## Co2Sn3 in C2/c
DFT (r2SCAN) results
V/N: 19.0 Å³ per atom

## Li3Mn2HfSe6 in C2/m, #12
DFT (r2SCAN) results
Fermi-level DOS projected onto Mn 3d orbitals (per eV per Mn atom): 0.46
Fermi-level DOS projected onto Hf 5d orbitals (per eV per Hf atom): 0.11
Fermi-level DOS projected onto Se 4p orbitals (per eV per Se atom): 0.49

## C9H18O5 in P2_1, #4
hybrid DFT (HSE06) results
calculated minimum direct band gap: 6.87 eV
calculated electronic band gap E_g with SOC included: 6.81 eV

## CeHO in P4/nmm, #129
hybrid DFT (HSE06) results
calculated bandgap energy: 2.02 eV

## Mg14MnZn in Amm2, #38
DFT (r2SCAN) results
number of electrons in occupied 3d states per Mn atom: 5.6
manganese 3d band centre (filled states only, Fermi level at zero): -3.51 eV
number of electrons in occupied 3d states per Zn atom: 10
zinc 3d band centre (filled states only, Fermi level at zero): -7.36 eV

## Pd4Ag3Al in I4/mmm, #139
DFT (r2SCAN) results
V/N: 15.6 Å³ per atom

## K2LiIrCl6 in P-3m1, #164
r2SCAN+rVV10 results
m_e* (∥ ab): 0.90 m0
electron effective mass along [001]: 8.7 m0

## Fr2Pt3Te4 in Fmmm, #69
r2SCAN+rVV10 results
ΔE_f: -0.70 eV/atom

## Pt4Cu3 in R3, #146
DFT (r2SCAN) results
ε_2^inter(3 eV): 12
ε_2^inter(5 eV): 5.2

## CoFeAlO4 in P4_122, #91
r2SCAN+U results
electron effective mass for density of states calculations: 5.5 m0
CB effective density of states at 300 K: 3.2e+20 per cm³
spacing of the two lowest conduction bands in the spin channel of the CBM: 0.07 eV
energy offset to the CBM of the other spin channel: 1.69 eV
hole effective mass m_h*: 2.4 m0
valence band DOS mass: 2.9 m0

## C12H6O2Br4 in C2, #5
r2SCAN+rVV10 results
stiffness coefficient c11: 59.3 GPa
stiffness coefficient c12: 9.2 GPa
stiffness coefficient c13: 6.9 GPa
stiffness coefficient c22: 18.3 GPa
stiffness coefficient c23: 8.0 GPa
stiffness coefficient c33: 24.6 GPa

## Fe4Ni3Pt4 in Immm, #71
DFT (r2SCAN) results
N(E_F) with SOC: 0.71 per eV per atom
SOC-corrected cohesive energy: 5.00 eV/atom